Calculated properties

formula  symmetry  theory  bulk modulus B0 [GPa]
CsNb4O10 (cesium niobium oxide)  No. 8  r2SCAN  34